LiTiGa6 [P4/mmm] by r²SCAN => theoretical band gap 0.0 eV
Sc2PtSn [P21/m] by r²SCAN => theoretical band gap 0.0 eV
RuAsTe [P21/c] by HSE => theoretical band gap 1.7 eV
Bi4CdSe7 [P21/m] by HSE => theoretical band gap 1.3 eV